crystal & space group & functional & result & measured \\
\hline
monoclinic CaLa3Ir & C2 & r2SCAN meta-GGA & Ca 3d partial density of states at the Fermi level per eV per Ca atom 0.43; La 5d partial density of states at the Fermi level per eV per La atom 1.07; La 4f partial density of states at the Fermi level per eV per La atom 0.090; Ir 5d partial density of states at the Fermi level per eV per Ir atom 0.16 & - \\
In2S3 & I41/amd & r2SCAN meta-GGA & r2SCAN band gap without spin-orbit coupling 1.40 eV & band gap 2.1 eV \\
Ca4InSi & C2/c & r2SCAN meta-GGA & CIE 1976 lightness 78; CIELAB a* 2; CIELAB b* 10; CIELAB chroma C* 10 & - \\
TbZn2PN4 & I-42m & r2SCAN meta-GGA & zinc electric field gradient (V_zz) 7.97 ×10²¹ V/m²; asymmetry parameter of the electric field gradient at Zn 0.00; modulus of the zinc nuclear quadrupole coupling e²Qq/h 23.5 MHz; max. NQR freq. (Zn) 7.05 MHz; phosphorus electric field gradient (V_zz) 0.95 ×10²¹ V/m²; asymmetry parameter of the electric field gradient at P 0.00 & - \\